Calculated properties

Pb4AuPt3(10-10) slab in #164 / DFT-r2SCAN / surface energy: 0.62 J/m2
Ir3PtPb4O14 in #12 / DFT-r2SCAN / density: 10.96 g/cm³ / energy above competing phases: 30 meV/atom / cohesive energy: 4.58 eV/atom / states at Fermi level: 0.40 per eV per atom
Ta2MnAl3 in R-3m, (11-23) surface / DFT-r2SCAN / work function: 4.36 eV
Gd2BeO4 in Pnma / DFT-HSE06 / magnetic moment: 0.00 μB/atom
Pd8AsS7 in #1 / DFT-r2SCAN / bulk modulus: 118 GPa
Zr7Hf2Mg3Li12N18 in #12 / DFT-r2SCAN / shear modulus: 125 GPa / Young's modulus: 296 GPa
FeNi11Ca4O16 in #2 / r²SCAN+U / volume: 10.2 Å³/atom
VIr4Be3 in Pmmn, (012) surface / DFT-r2SCAN / surface energy: 3.02 J/m2
MoTiBC in #63 / DFT-r2SCAN / magnetic moment: 0.00 μB/atom
Li3Co2Mn3O8 in Fmm2 / r²SCAN+U / density: 4.76 g/cm³ / energy above competing phases: 57 meV/atom
V2NbO6(0 1 1) slab in #31 / DFT-r2SCAN / surface energy: 0.83 J/m2
Ca2SiSe4 in Fd-3m / DFT-r2SCAN / magnetic moment: 0.00 μB/atom
Zn2CuO3 in #44 / DFT-r2SCAN / calculated band gap: 0.48 eV
NbSiP in Pnma, (101) surface / BEEF-vdW, on RPBE's structures / adsorption energy of H by BEEF-vdW: -0.63 eV
IrGd4Te3 in #217 / r²SCAN+rVV10 / magnetic moment: 0.00 μB/atom
Ca2GeSiN4 in #82 / DFT-PBEsol / density: 3.96 g/cm³ / energy above competing phases: 10 meV/atom